tetragonal MgZrRuIn (space group P4mm) was studied in WC, where its density of states within about 0.2 eV of the Fermi level equals 0.518 states/eV per atom and its mean Fermi velocity equals 4.154 10⁵ m/s.

Within PBE+SOC, rhombohedral NaAu₄Bi₂ (space group R-3m) is found to have a density of states within about 0.2 eV of the Fermi level of 0.323 states/eV per atom.

Within DFT-LDA, trigonal TaNbSe₂Te₂ (space group P3m1) is found to have a density of states within about 0.2 eV of the Fermi level of 0.946 states/eV per atom.

orthorhombic ZrTaSi₂ (space group Pmmm) was studied in r2SCAN meta-GGA, where its density of states within about 0.2 eV of the Fermi level equals 0.486 states/eV per atom and its mean Fermi velocity equals 6.110 10⁵ m/s.

Within r2SCAN meta-GGA, hexagonal HgLi₅ (space group P-6m2) is found to have a density of states within about 0.2 eV of the Fermi level of 0.425 states/eV per atom.

Within LAK, tetragonal Mo₃Fe₃Al₂C₂ (space group P-4m2) (at 4 GPa) is found to have a density of states within about 0.2 eV of the Fermi level of 0.559 states/eV per atom, a spin polarisation near the Fermi level of -35.25 % and a largest spin moment on one atom of 2.640 μB.

Within DFT-LDA, In5Sn (space group R32) (+2% biaxial strain in the (0001) plane, other dimensions held) (remark: doubtful: the k-mesh, or the interpolation on it, may be too coarse) is found to have a density of states within about 0.2 eV of the Fermi level of 0.496 states/eV per atom.

MgCu2PbTe4 (space group I-4) was studied in DFT (PBEsol), where its density of states within about 0.2 eV of the Fermi level equals 0.428 states/eV per atom.

Within r2SCAN+SOC, monoclinic WGeSn (space group C2/m) is found to have a density of states within about 0.2 eV of the Fermi level of 0.250 states/eV per atom.

Within DFT (PBE), monoclinic PdCu₄Al₄Sn (space group Cm) (+1.5% biaxial strain in the (001) plane, other dimensions held) (remark: doubtful: the k-mesh, or the interpolation on it, may be too coarse) is found to have a density of states within about 0.2 eV of the Fermi level of 0.243 states/eV per atom.

tetragonal Ta₃W₂Pt₅ (space group P4/mmm) (-2.25% biaxial strain in the (001) plane, other dimensions held) was studied in DFT (PBEsol), where its density of states within about 0.2 eV of the Fermi level equals 0.664 states/eV per atom, its energy relative to the unstrained cell equals 36.00 meV/atom and its mean in-plane stress, positive in tension equals -16.66 GPa.

orthorhombic TiVO₄ (space group Cmmm) (-3% uniaxial strain along [010]) was studied in WC, where its density of states within about 0.2 eV of the Fermi level equals 0.589 states/eV per atom, its spin polarisation near the Fermi level equals 99.85 % and its largest spin moment on one atom equals 0.847 μB.

rock-salt MnO (space group Fm-3m) was studied in DFT (PBE) (remark: not the ground state), where its density of states within about 0.2 eV of the Fermi level equals 0.516 states/eV per atom, its mean Fermi velocity equals 4.256 10⁵ m/s, its spin polarisation near the Fermi level equals 32.44 % and its largest spin moment on one atom equals 4.091 μB. Measurements on it find an ordered moment of 5 μB (for Mn, neutron diffraction).

Within PW91, B2 HfRu (space group Pm-3m) is found to have a density of states within about 0.2 eV of the Fermi level of 0.241 states/eV per atom, a mean Fermi velocity of 6.851 10⁵ m/s, a shear modulus (Hill average) of 95.61 GPa, a Young's modulus (Hill average) of 247.2 GPa, an elastic constant C11 of 374.7 GPa and an elastic constant C12 of 111.1 GPa.

Within DFT-LDA, monoclinic ordered W₀.₅Mo₀.₅Si₂ (space group C2/m) is found to have a density of states within about 0.2 eV of the Fermi level of 0.085 states/eV per atom.

rhombohedral Ti₂NbTa₂C₅ (space group R3m) (-0.5% biaxial strain in the (10-10) plane) was studied in revPBE, where its density of states within about 0.2 eV of the Fermi level equals 0.305 states/eV per atom.